DFT results

r2SCAN predicts that hexagonal TaRuP [P-62m, No. 189] (no spin) has a G-modulus of 98 GPa and an E of 263 GPa. r2SCAN gives monoclinic ordered Hf0.5Zr0.5O2 [Pc, No. 7] a G-modulus of 112 GPa and an E of 286 GPa. r2SCAN predicts that cubic LaYNi4 [F-43m, No. 216] has a G-modulus of 39.2 GPa and an E of 106 GPa. r2SCAN gives MgTiV2N4 [Pnnm] a G-modulus of 217 GPa and an E of 521 GPa. r2SCAN predicts that hexagonal TiVS2 [P-6m2, No. 187] has a G-modulus of 93 GPa and an E of 215 GPa. r2SCAN+rVV10 gives tetragonal dirubidium pentafluoroaluminate (Rb2AlF5) [P4/mmm, No. 123] a G-modulus of 20 GPa and an E of 49 GPa. PBE predicts that A15 Ti3Hg has a G-modulus of 69 GPa and an E of 174 GPa. r2SCAN predicts that LiBeF3 [Pnma] has a G-modulus of 63.4 GPa and an E of 161 GPa. r2SCAN gives tetragonal Hf2Co3NiSi4 [P-4m2, No. 115] (no spin) a G-modulus of 108 GPa and an E of 275 GPa. r2SCAN predicts that ScVN2 [P63/mmc] has a G-modulus of 197 GPa and an E of 477 GPa. r2SCAN predicts that hexagonal LaPtSn [P-62m, No. 189] has a G-modulus of 46.9 GPa and an E of 122 GPa. r2SCAN gives trigonal LiYPt2P2 [P-3m1, No. 164] a G-modulus of 45 GPa and an E of 122 GPa. PBE gives orthorhombic V7Cr2B2C7 [Cmmm, No. 65] a G-modulus of 211 GPa and an E of 513 GPa. r2SCAN+rVV10 predicts that defect chalcopyrite cadmium indium telluride has a G-modulus of 15 GPa and an E of 38 GPa. Measurements on Gd2O3 (monoclinic, C2/m) find a shear modulus of 58 GPa (polycrystal, 293 K, zero porosity, read from graph). Measurements on Gd2O3 (phase not stated) find a Young's modulus of 124 GPa (ceramic, containing about 2% Tb, sintered at 1500 C). r2SCAN gives hexagonal gadolinium(III) oxide a G-modulus of 50 GPa and an E of 135 GPa. r2SCAN gives tetragonal NbFe2P2 [I4/mmm, No. 139] a G-modulus of 110 GPa and an E of 287 GPa. r2SCAN predicts that tetragonal ordered BaAl2Ge0.5Si1.5 [P4mm, No. 99] has a G-modulus of 24 GPa and an E of 63 GPa. r2SCAN predicts that tetragonal Lu3Zn4 [I4/mmm, No. 139] has a G-modulus of 43 GPa and an E of 107 GPa. r2SCAN gives RbSc(CO3)2 [R-3m] (no spin) a G-modulus of 29 GPa and an E of 73 GPa. r2SCAN predicts that rhombohedral RbLaO2 [R-3m, No. 166] has a G-modulus of 37 GPa and an E of 94 GPa. PBE gives cubic WMn [Pm-3m, No. 221] a G-modulus of 71 GPa and an E of 195 GPa. r2SCAN+rVV10 gives clinocervantite (antimony(III,V) oxide) a G-modulus of 78 GPa and an E of 188 GPa. r2SCAN predicts that petedunnite (CaZnSi2O6) [C2/c, No. 15] has a G-modulus of 62 GPa and an E of 158 GPa. r2SCAN predicts that orthorhombic CaIrPtB2 [F222, No. 22] has a G-modulus of 53 GPa and an E of 144 GPa. r2SCAN predicts that monoclinic CaMg4O5 [C2/m, No. 12] has a G-modulus of 110.2 GPa and an E of 265 GPa. r2SCAN+rVV10 gives rhombohedral Sn3(PO4)F3 [R3, No. 146] a G-modulus of 16 GPa and an E of 40 GPa. Measurements on ZnSe (F-43m) find a shear modulus of 28.5 GPa (polycrystal) and a Young's modulus of 67.3 GPa (zinc blende). r2SCAN predicts that zinc(II) selenide (ZnSe) has a G-modulus of 30 GPa and an E of 78 GPa. PBE predicts that tetragonal YCo4B4 [P42/nmc, No. 137] has a G-modulus of 106 GPa and an E of 275 GPa. r2SCAN gives ScMgSn [I4/mmm] a G-modulus of 40 GPa and an E of 100 GPa. r2SCAN gives hexagonal LuYAu2Si2 [P-6m2, No. 187] a G-modulus of 62 GPa and an E of 156 GPa. PBE gives TiNb2InB4 [P-6m2] a G-modulus of 147 GPa and an E of 354 GPa. r2SCAN gives Ag2TiIn [I4/mmm] a G-modulus of 33 GPa and an E of 90 GPa.